{"compound": "amorphous InGaZnO₄ quenched at 270 K/ps", "system": "O atom (bonded to 2 Ga and 1 Zn; 2.99 Å from the defect) at an O vacancy holding one H (charge -1; as H on metal; the missing O was bonded to 1 In and 3 Zn; nearest metals In at 1.6 Å, In at 1.8 Å, Zn at 2.0 Å, Zn at 3.6 Å and In at 3.9 Å)", "method": "DFT (r2SCAN)", "remark": "not checked against measurements; a learned potential made the glass; metals trap two of the electrons, and in HSE06 such forms are almost never as stable as charge +1; includes a lasting rearrangement of the glass; without the cell's charged background, about 0.2 eV higher per unit of positive charge; with the core hole its sign may differ", "ΔE_B(O 1s, initial state) with respect to the pristine-film O average [eV]": 0.49, "initial-state O 1s core-level binding energy shift relative to the same atom in the defect-free structure [eV]": -0.08}